First-principles data

[r2SCAN meta-GGA] orthorhombic Ba(NO3)Cl in Pnma: mean on-site interatomic force constant (IFC) for Ba = 67 N/m, mean on-site interatomic force constant (IFC) for N = 935 N/m, mean on-site interatomic force constant (IFC) for Cl = 56 N/m, mean on-site interatomic force constant (IFC) for O = 372 N/m
[r2SCAN meta-GGA] orthorhombic lithium aluminum selenide (LiAlSe2) in Pna2_1: mean on-site interatomic force constant (IFC) for Li = 41 N/m, mean on-site interatomic force constant (IFC) for Al = 176 N/m, mean on-site interatomic force constant (IFC) for Se = 127 N/m
[r2SCAN+rVV10] AlSb in F-43m: mean on-site interatomic force constant (IFC) for Al = 133 N/m, mean on-site interatomic force constant (IFC) for Sb = 148 N/m
[r2SCAN meta-GGA] tetragonal HoOCl in P4/nmm: mean on-site interatomic force constant (IFC) for Ho = 216 N/m, mean on-site interatomic force constant (IFC) for O = 211 N/m, mean on-site interatomic force constant (IFC) for Cl = 67 N/m
[r2SCAN meta-GGA] TiO2(B) in C2/m: mean on-site interatomic force constant (IFC) for Ti = 373 N/m, mean on-site interatomic force constant (IFC) for O = 220 N/m
[r2SCAN meta-GGA] orthorhombic CaBi2Ta2O9: mean on-site interatomic force constant (IFC) for Ca = 126 N/m, mean on-site interatomic force constant (IFC) for Bi = 189 N/m, mean on-site interatomic force constant (IFC) for Ta = 510 N/m, mean on-site interatomic force constant (IFC) for O = 198 N/m
[r2SCAN+rVV10] tetragonal strontium zinc chloride (SrZnCl4) in I4_1/a: mean on-site interatomic force constant (IFC) for Sr = 74 N/m, mean on-site interatomic force constant (IFC) for Zn = 118 N/m, mean on-site interatomic force constant (IFC) for Cl = 72 N/m
[r2SCAN meta-GGA] CaGa2Se2S2 in Cccm: mean on-site interatomic force constant (IFC) for Ca = 43 N/m, mean on-site interatomic force constant (IFC) for Ga = 176 N/m, mean on-site interatomic force constant (IFC) for Se = 127 N/m, mean on-site interatomic force constant (IFC) for S = 127 N/m